## ScI3 in R-3, Zr on Sc's site
r2SCAN+rVV10 with HSE06 band edges results
300 K emission peak width (FWHM) for capture of a VBM hole by the 0 charge state: 0.36 eV

## alpha-silicon nitride, Cr interstitial (Cr_i)
HSE06 results
remark: further charges may be stable
full width at half maximum of the emission band at 300 K for electron capture at charge +2: 0.68 eV

## ZnBr2 (zinc bromide) in I41/acd, Nd-on-Zn substitution (Nd_Zn)
r2SCAN+rVV10 with HSE06 band edges results
300 K emission peak width (FWHM) for capture of a VBM hole by the 0 charge state: 0.57 eV

## forsterite (magnesium orthosilicate), Li-on-Mg substitution (Li_Mg), site 4a at 0 0 0
r2SCAN with HSE06 band edges results
remark: further charges may be stable
full width at half maximum of the emission band at 300 K for electron capture at charge 0: 0.82 eV

## H-LaBO3 in P21/m, F on O's site, site 4f at 0.34 0.02 0.67
r2SCAN with HSE06 band edges results
300 K emission peak width (FWHM) for capture of a VBM hole by the -1 charge state: 0.86 eV

## BaGe4O9 (barium tetragermanate) in P321, As-on-Ge substitution (As_Ge), site 6g at 0.15 0.66 0.59
r2SCAN with HSE06 band edges results
remark: The perfect crystal gains by a distortion that a defect or a carrier set off in another calculation, so it is probably unstable at 0 K, and these numbers are for the undistorted form
300 K emission peak width (FWHM) for capture of a VBM hole by the -1 charge state: 0.77 eV

## monoclinic WCaSr2O6, H interstitial (H_i)
r2SCAN with HSE06 band edges results
remark: further charges may be stable
300 K emission peak width (FWHM) for capture of a VBM hole by the 0 charge state: 0.69 eV

## beta-sodium borohydride in P42/nmc, Ge-on-B substitution (Ge_B)
r2SCAN with HSE06 band edges results
300 K emission peak width (FWHM) for capture of a VBM hole by the -1 charge state: 0.83 eV

## Sr3Ga3SbSi2O14 in P321, Al on Si's site
r2SCAN with HSE06 band edges results
full width at half maximum of the emission band at 300 K for electron capture at charge 0: 0.72 eV

## V2O5 (vanadium pentoxide) in C2/m, F-on-O substitution (F_O), site 4i at 0.15 0 0.48
r2SCAN+rVV10 with HSE06 band edges results
remark: further charges may be stable
300 K emission peak width (FWHM) for capture of a VBM hole by the 0 charge state: 0.43 eV

## AlAgSiSe4 in I-4, vanadium-on-Al substitution
r2SCAN+rVV10 with HSE06 band edges results
300 K emission peak width (FWHM) for capture of a VBM hole by the -1 charge state: 0.33 eV

## ordered AgGa0.5Al0.5Se2 in I-4, Ni-on-Ga substitution (Ni_Ga)
r2SCAN+rVV10 with HSE06 band edges results
full width at half maximum of the emission band at 300 K for electron capture at charge 0: 0.24 eV

## HoAsO4 (holmium arsenate) in I41/amd, N-on-O substitution (N_O)
r2SCAN with HSE06 band edges results
full width at half maximum of the emission band at 300 K for electron capture at charge 0: 0.67 eV

## orthorhombic lanthanum disulfide, N-on-S substitution (N_S), site 4c at 0.1 0.25 0.66
r2SCAN with HSE06 band edges results
300 K emission peak width (FWHM) for capture of a VBM hole by the -1 charge state: 0.40 eV

## NaS2 (sodium tetrasulfide) in I-42d, As-on-S substitution (As_S), site 16e at 0.12 0.65 0.65
r2SCAN with HSE06 band edges results
300 K emission peak width (FWHM) for capture of a VBM hole by the -1 charge state: 0.42 eV

## KSi2P3 in C2/c, Cr on Si's site, site 8f at 0.22 0.44 0.63
r2SCAN with HSE06 band edges results
remark: further charges may be stable
full width at half maximum of the emission band at 300 K for electron capture at charge +1: 0.28 eV